Crystal & Symmetry & Case & Method & Remark & Result \\
\hline
monoclinic V$_{4}$Rh & #12 & - & r2SCAN+SOC & doubtful: it includes the strain energy of another functional's geometry & E$_{f}$ -0.3 eV atom⁻¹ \\
CoIn2 & Fddd & (010) surface, 9.4 Å film & HSEsol & - & net magnetic moment μ 0.5 μB/atom \\
tetragonal Cu$_{2}$NiAsS$_{4}$ & #121 & (1 0 0) surface, film thickness 5.2 Å & DFT-PBEsol & - & computed E$_{gap}$ 0.0 eV \\
2Ha-tantalum(IV) selenide & - & Ca substitutional on Ta, substituted fraction x = 1/8 & DFT-r2SCAN & doubtful: it includes the strain energy of another functional's geometry & substitution energy E$_{sub}$ 0.6 eV \\
rhombohedral Ta$_{3}$TiVC$_{5}$ & #160 & Zr substitutional on Ta (site 3 of 3), substituted fraction x = 1/12 & DFT-r2SCAN & - & length of lattice vector a 3.118 Å; unit cell dimension c 37.80 Å; mean dopant-site bond length (CN = 6) 2.270 Å; change in cell volume per atom 0.860 % \\
orthorhombic IrRh & #59 & (1 1 0) surface, film thickness 11.0 Å & MS0 & - & vacuum work function 5.4 eV \\
Hf2CSe & R3m & - & PET-OMAD-S (machine-learned potential) & - & mean atomic volume 15 Å3/atom \\
Be2CdZn2Se5 & R3m & neutral Se vacancy (next to 1 Be and 3 Zn), 40-atom cell, from the pure elements & r2SCAN+D4+SOC & doubtful: it includes the strain energy of another functional's geometry & formation energy 4.2 eV \\
tetragonal Nb$_{4}$SiBi$_{2}$ & #140 & (1 0 0) surface, film thickness 10.5 Å & rev-vdW-DF2 & doubtful: it includes the strain energy of another functional's geometry & surface energy γ 1.4 J m⁻² \\
hexagonal YGaO3 & P63cm & Sc substituting for Y (site 1 of 2), 1 in 6 & DFT-PBEsol & - & computed largest gap near E$_{F}$ 3.080 eV; computed HOMO-LUMO energy gap ΔE$_{HL}$ 3.080 eV \\
cubic V$_{6}$RhPd & #200 & neutral vacant Rh site, 32-site supercell, all Δμ = 0 relative to the elemental phases & r2SCAN+SOC & doubtful: it includes the strain energy of another functional's geometry & formation energy 4.7 eV \\
cubic Ca$_{4}$Ag$_{16}$Bi$_{3}$Sb & #215 & - & OFR2 & doubtful & density of electronic states g(E) within roughly 0.4 eV on either side of the Fermi level 0.337 states/eV per atom \\